First-principles data

formula & system & theory & remark & energy of the proposed path's top above the adsorbed reactant [eV] \\
\hline
decomposition of adsorbed Zn(C2H5)2 to adsorbed Zn(C2H5) and adsorbed C2H5 on Mo(110) with 10.7 preadsorbed F atoms per nm² & 1.12 nm² of surface per periodic cell & optB88-vdW//rev-vdW-DF2 & the same calculation in rev-vdW-DF2 missed its lab check on clean surfaces' barriers; the layer rearranges into a higher form than its reference, and a lower one may exist; an adsorbed state may be short-lived; the layer has a lower arrangement that the search missed; no saddle, as the path falls straight to the products & 0.11 \\
elementary step Ru(cyclo[C(CHCH3)CHCHCHCHCH])(CH2CHCHCH2)(ads) → Ru(CH2CHCHCH2)(ads) + cyclo[C(CHCH3)CHCHCHCHCH](ads) on the Ru(10-11) surface & - & RPBE//rev-vdW-DF2 & a bond is so stretched that an adsorbate may be little more than its pieces; no saddle, and the path may rise further & 0.19 \\
reaction Mo(CH3C(CH2)(CH3)N)* → Mo* + CH3C(CH2)(CH3)N* on Si-terminated tetragonal MoSi2(112) & - & rev-vdW-DF2 & this method missed its lab check; no saddle, and the path may rise further & 0.88 \\